## BaMnS₂O₈ (No. 148), neutral H interstitial, 36-atom cell
r2SCAN meta-GGA results
net magnetic moment of the simulation cell (spin only): 14.01 μ_B
largest local magnetic moment (spin contribution): 4.249 μ_B

## ilmenite nickel(II) titanate, Cu dopant on a Ni site, 12.5% Cu
DFT-LDA results
remark: not the ground state; doubtful: the moment doesn't fit the electron count, so bands are partly filled on this k-mesh
net magnetic moment of the simulation cell (spin only): 14.1 μ_B
largest local magnetic moment (spin contribution): 1.493 μ_B

## alpha-bismuth monoiodide, Sn dopant on a Bi site (site 2 of 4), 6.25% Sn
mTASK results
net magnetic moment of the simulation cell (spin only): 1 μ_B
largest local magnetic moment (spin contribution): 0.311 μ_B

## InGaP2 (P3m1), neutral P vacancy (next to 3 Ga and 1 In), 36-atom cell
r2SCAN meta-GGA results
remark: doubtful
net magnetic moment of the simulation cell (spin only): 0.237 μ_B
largest local magnetic moment (spin contribution): 0.028 μ_B

## Ruddlesden-Popper strontium orthotitanate (No. 139), Lu dopant on a Sr site, 1 in 10
TASK results
remark: doubtful
net magnetic moment of the simulation cell (spin only): 0.111 μ_B
largest local magnetic moment (spin contribution): 0.024 μ_B

## YInAl₆N₈ (No. 6), neutral missing N atom (site 2 of 8), 32-atom cell
optB86b-vdW results
remark: doubtful: the moment doesn't fit the electron count, so bands are partly filled on this k-mesh
net magnetic moment of the simulation cell (spin only): 0.588 μ_B
largest local magnetic moment (spin contribution): 0.055 μ_B

## aluminum oxide (Al₂O₃) (No. 8), neutral missing Al atom, 30-atom cell
r2SCAN meta-GGA results
net magnetic moment of the simulation cell (spin only): 3 μ_B

## Mg₂ZrO₄ (No. 141), Na dopant on a Mg site, 1 in 8
r2SCAN meta-GGA results
net magnetic moment of the simulation cell (spin only): 1 μ_B
largest local magnetic moment (spin contribution): 0.148 μ_B

## fergusonite YNbO4 (C2/c), Re substituting for Y, 1 in 8
r2SCAN+D3(BJ)-ATM results
net magnetic moment of the simulation cell (spin only): 2 μ_B
largest local magnetic moment (spin contribution): 1.238 μ_B

## K2RuO2F4 (C2/m), neutral H interstitial, 36-atom cell
r2SCAN meta-GGA results
net magnetic moment of the simulation cell (spin only): 1 μ_B
largest local magnetic moment (spin contribution): 0.472 μ_B

## magnesium pyrosulfate (MgS₂O₇) (No. 2), Au dopant on a Mg site (site 1 of 2), 1 in 4
DFT (PBEsol) results
net magnetic moment of the simulation cell (spin only): 1 μ_B
largest local magnetic moment (spin contribution): 0.555 μ_B

## strontium iron niobate (Sr₂FeNbO₆) (No. 14), neutral missing O atom (site 3 of 3), 40-atom cell
DFT (PBEsol) results
remark: not the ground state
net magnetic moment of the simulation cell (spin only): 18 μ_B
largest local magnetic moment (spin contribution): 3.773 μ_B

## Mg3Ga2SnO8 (Cm), Cu substituting for Mg (site 1 of 3), 1 in 6
LDA+U results
net magnetic moment of the simulation cell (spin only): 1 μ_B
largest local magnetic moment (spin contribution): 0.758 μ_B

## VH4O2Cl2 (C2/m), Br substituting for Cl, 1 in 10
DFT-LDA results
remark: not the ground state
net magnetic moment of the simulation cell (spin only): 15 μ_B
largest local magnetic moment (spin contribution): 3.066 μ_B

## Mg₆PSe₅ (No. 160), far pair
HLE17 results
net magnetic moment of the simulation cell (spin only): 1.992 μ_B
largest local magnetic moment (spin contribution): 0.366 μ_B

## HfMoFe₄ (No. 216), Sc dopant on a Hf site, 1 in 4
r2SCAN meta-GGA results
remark: doubtful
net magnetic moment of the simulation cell (spin only): 37.09 μ_B

## InGaSeTe, I dopant on a Se site in a sheet, 1 in 9
r2SCAN+D3(BJ)-ATM results
remark: doubtful
net magnetic moment of the simulation cell (spin only): 0.000 μ_B
largest local magnetic moment (spin contribution): 0.000 μ_B

## CuRhF₆ (No. 148), neutral Rh antisite on the Cu site, 32-atom cell
AM05 results
net magnetic moment of the simulation cell (spin only): 6 μ_B
largest local magnetic moment (spin contribution): 0.678 μ_B

## silicon dichloride (SiCl₂) (No. 62), Bi dopant on a Si site, 1 in 8
DFT-LDA results
remark: doubtful
net magnetic moment of the simulation cell (spin only): 0.006 μ_B
largest local magnetic moment (spin contribution): 0.001 μ_B

## Ag₂InNiF₈ (No. 10), neutral missing F atom (next to 1 In and 1 Ni), 24-atom cell
HSE06 hybrid DFT results
net magnetic moment of the simulation cell (spin only): 3.768 μ_B
largest local magnetic moment (spin contribution): 1.775 μ_B

## ZrBr₂I₂ (No. 2), vanadium dopant on a Zr site, 1 in 6
DFT-LDA results
net magnetic moment of the simulation cell (spin only): 0.999 μ_B
largest local magnetic moment (spin contribution): 1.066 μ_B

## Y₂CoS₂Te₂O₁₄ (No. 2), Hf dopant on an Y site, 1 in 4
r2SCAN+rVV10 results
net magnetic moment of the simulation cell (spin only): 5 μ_B
largest local magnetic moment (spin contribution): 2.629 μ_B

## pyrite platinum pernitride, Na dopant on a Pt site, 1 in 8
r2SCAN meta-GGA results
remark: doubtful: the moment doesn't fit the electron count, so bands are partly filled on this k-mesh
net magnetic moment of the simulation cell (spin only): 0.655 μ_B
largest local magnetic moment (spin contribution): 0.048 μ_B

## Li₂BeSiTe₄ (No. 82), Co dopant on a Li site (site 1 of 2), 1 in 8
r2SCAN meta-GGA results
net magnetic moment of the simulation cell (spin only): 1.999 μ_B
largest local magnetic moment (spin contribution): 1.918 μ_B